First-principles data

rev-vdW-DF2 gives Hf substituting for Nb in AlB2-type NbB2 [P6/mmm] (under +1.2% of biaxial strain in the (0001) plane, 1 in 8) a mean density of states in a window of roughly ±0.4 eV centred on E_F of 0.311 states/eV per atom. DFT (LDA) predicts that the (11-20) face of ZnBeO2 [P3m1] (t_film = 7.4 Å) has a calculated E_gap of 2.41 eV. revPBE predicts that an ultrathin sheet of Ge2SSe has an ionization potential (IP) of 4.24 eV. DFT-PBEsol gives a neutral vacancy on the oxygen sublattice in tetragonal scheelite VBiO4 (24-atom supercell) a cell spin magnetic moment of 1.999 μ_B.